First-principles data

Calculations on Al(CH3)3F(ads) → Al(CH3)2F(ads) + CH3(ads) on mixed-terminated (Al/Ru) RuAl(110) with harmonic transition-state theory on r²SCAN+rVV10//rev-vdW-DF2 (remark: the same calculation in rev-vdW-DF2 missed its lab check on barriers; the slab's lower magnetic state isn't used) yield a log10 of the reverse reaction rate per site in s⁻¹ at unit coverages and 300 °C of 2.4. Calculations on decomposition of SiH3CH3* to CH3* + SiH3* on t-MoSi2(112) with Si termination and a precoverage of 16.9 F/nm² (slab cell with a surface area of 1.24 nm²) with harmonic transition-state theory on r²SCAN+rVV10//rev-vdW-DF2 (remark: the same calculation in rev-vdW-DF2 missed its lab check on clean surfaces' barriers; the surface itself rearranges; the layer rearranges into a higher form than its reference, and a lower one may exist; the layer has a lower arrangement that the search missed; may include a further rebuilding of the surface) yield a log10 of the reverse reaction rate per site in s⁻¹ at unit coverages and 300 °C of -11.9. With harmonic transition-state theory on rev-vdW-DF2, we obtain for the reaction CH2CCN* → CH2CC* + N* on Al/Cu-terminated θ-CuAl2(101) (remark: this method missed its lab check on barriers; the surface itself rearranges) a log10 of the reverse reaction rate per site in s⁻¹ at unit coverages and 300 °C of -0.9. With harmonic transition-state theory on r²SCAN+rVV10//rev-vdW-DF2, we obtain for the reaction HfCp2(NH)* → HfCp2* + NH* on Hf/N-terminated HfN(100) (remark: the same calculation in rev-vdW-DF2 missed its lab check on barriers; the barrier may be far too high, as the path may not begin at the reactant's lowest pose) a log10 of the reverse reaction rate per site in s⁻¹ at unit coverages and 300 °C of 6.9. With harmonic transition-state theory on RPBE//rev-vdW-DF2, we obtain for the reaction SiCl3OC(CH3)(CHC(CH3)(O))* → acac* + SiCl3* on Ni/Si-terminated NiSi(010) (axes b < a < c) (acac: acetylacetonate) (remark: the path may rise further; may include a sideways shift of the top layer, which this method favours; only an estimate, as no saddle converged) a log10 of the reverse reaction rate per site in s⁻¹ at unit coverages and 300 °C of -1.7 and a base-10 logarithm of the reactive sticking coefficient at 300 °C of -9.0. With harmonic transition-state theory on rev-vdW-DF2, we obtain for the splitting of surface-bound H2O2 into 2 surface-bound OH fragments on molybdenum(110) with a pre-existing oxygen coverage of 10.7 atoms per nm² (slab cell with a surface area of 1.12 nm²) (remark: this method missed its lab check on clean surfaces' barriers; the layer has a lower arrangement that the search missed; no saddle, as the path falls straight to the products) a log10 of the reverse reaction rate per site in s⁻¹ at unit coverages and 300 °C of -30.8. With harmonic transition-state theory on optB88-vdW//rev-vdW-DF2, we obtain for the surface step Si2H6* + F* → SiH3SiH2* + HF* on an Ru(0001) slab carrying 11.8 preadsorbed F atoms per nm² (slab cell with a surface area of 1.02 nm²) (remark: the same calculation in rev-vdW-DF2 missed its lab check on clean surfaces' barriers; an adsorbed state may be short-lived; only an estimate, as no saddle converged) a log10 of the reverse reaction rate per site in s⁻¹ at unit coverages and 300 °C of -4.7. With harmonic transition-state theory on RPBE//rev-vdW-DF2, we obtain for the elementary step SiCl3N(CH3)2* → SiCl2N(CH3)2* + Cl* on the Si-terminated (210) surface of HfSi (cell with b < c < a) a log10 of the reverse reaction rate per site in s⁻¹ at unit coverages and 300 °C of -6.1 and a base-10 logarithm of the reactive sticking coefficient at 300 °C of -12.7. Calculations on N2O* → NO* + N* on Ir(111) precovered with 7.8 CO/nm² (slab cell with a surface area of 1.03 nm²) with harmonic transition-state theory on optB88-vdW//rev-vdW-DF2 (remark: the same calculation in rev-vdW-DF2 missed its lab check on clean surfaces' barriers; the barrier may be too high, as the path starts above the reactants' lowest state; the layer rearranges into a higher form than its reference, and a lower one may exist) yield a log10 of the reverse reaction rate per site in s⁻¹ at unit coverages and 300 °C of 1.0 and a log₁₀ of the reaction probability per gas-surface collision at 300 °C, without blocking by the layer of -6.8. With harmonic transition-state theory on r²SCAN+rVV10//rev-vdW-DF2, we obtain for the decomposition of adsorbed Si3H8 to adsorbed SiH3SiH2SiH2 and adsorbed H on silicon-terminated tetragonal WSi2(112) with 14.5 extra silicon atoms preadsorbed per square nanometer (slab cell with a surface area of 1.24 nm²) (remark: the same calculation in rev-vdW-DF2 missed its lab check on clean surfaces' barriers; the surface itself rearranges; an adsorbed state may be short-lived; the barrier may be far too high, as the path may not begin at the reactant's lowest pose; the search may have missed a lower arrangement of the layer) a log10 of the reverse reaction rate per site in s⁻¹ at unit coverages and 300 °C of -4.6. With harmonic transition-state theory on RPBE//rev-vdW-DF2, we obtain for the reaction C2H6* → 2 CH3* on Rh(100) a log10 of the reverse reaction rate per site in s⁻¹ at unit coverages and 300 °C of -0.4 and a base-10 logarithm of the reactive sticking coefficient at 300 °C of -21.1. Calculations on the reaction ZrHCpCl2* + H* → ZrCpCl2* + H2* on Al-terminated D023-ZrAl3(110) with harmonic transition-state theory on optB88-vdW//rev-vdW-DF2 (remark: the same calculation in rev-vdW-DF2 missed its lab check on barriers) yield a log10 of the reverse reaction rate per site in s⁻¹ at unit coverages and 300 °C of 3.0.